First-principles data

Crystal, Symmetry, Theory, Remark, Alloy formation enthalpy from the Cm parent compounds Cd4S3Se and Cd4Te3Se [meV per atom]
Cd4Te2SSe, Cm, LAK, doubtful: it includes the strain energy of another functional's geometry, 22.69
Cd4TeS2Se, Cm, WC, doubtful: it includes the strain energy of another functional's geometry, 20.48